DFT results

Crystal	Symmetry	Case	Theory	Remark	Surface energy [J/m²]
Al1 O6 Sc1 Y2	P2₁/c	(010) face, 5.5 Å film	MACE-MPA-0 (machine-learned potential)	-	1.19
TiCoNi2Si2	P21/m	(001) surface, 13.9 Å film	HSE06	doubtful: it includes the strain energy of another functional's geometry	2.64
Cd1 O6 Te1 Ti1	P312	(11-20) face, 7.7 Å film	HSE06	-	1.14
Nb1 Rb1 S3	Cmc2₁	(010) face, 12.2 Å film	SevenNet-0 (machine-learned potential)	-	0.08
Cr2 N2 Ti1 W1	P4mm	(110) face, 6.2 Å film	r2SCAN	-	2.25
Al1 N1 Zr2	R-3m	(11-20) face, 4.8 Å film	HSE06	doubtful: it includes the strain energy of another functional's geometry	1.91
Al1 In8	I4/mmm	(100) face, 20.3 Å film	PET-MAD-S 1.6 (machine-learned potential)	-	0.40
Cl1 Cs2 H1 O1	P2₁/m	(010) face, 9.3 Å film	PBEsol	-	0.17